First-principles data

Formula	Space group	Case	Functional	Remark	Result
WTiZrSnS$_{8}$	P$\bar{1}$, No. 2	-	HSEsol	-	near-Fermi-level density of states (DOS, window half-width ≈ 0.4 eV) 0.253 states/eV per atom
Ir$_{4}$Cu	I4/m, No. 87	-	DFT-LDA	-	near-Fermi-level density of states (DOS, window half-width ≈ 0.4 eV) 0.890 states/eV per atom
Ba$_{2}$CdIn	Immm, No. 71	-	GGA-PBEsol	-	near-Fermi-level density of states (DOS, window half-width ≈ 0.4 eV) 0.736 states/eV per atom
BaSrBi$_{10}$	C2/m, No. 12	shear strain of +2.25% between the [010] and [100] directions	HISS	doubtful: it relaxed to a cell whose proportions differ from the given one's by over 8%	near-Fermi-level density of states (DOS, window half-width ≈ 0.4 eV) 0.343 states/eV per atom; ΔE vs. the undeformed cell 0.670 meV atom⁻¹; stress in shear 0.278 GPa